hydrogen-terminated silicon (111) with one hydrogen atom on each outermost silicon atom, O atom (bonded to 2 Si of the surface) of reacted N2O (split into N2 (with no bond to the surface) and O (on Si)), coverage 0.87 per nm²
functional: r2SCAN ΔSCF on r2SCAN+rVV10 geometries
remark: other products may be lower
core-level O 1s binding energy (from the vacuum level of the adsorbate-free surface, calibrated to one measured line): 535.82 eV

gaseous IrFCl2⁺, doublet, cation of: dichlorofluoroiridium
functional: B2GP-PLYP-D3(BJ)//ωB97X-D3(BJ)
remark: a ground state's spin is unsure
electronic energy of the quartet relative to the doublet: 0.07 eV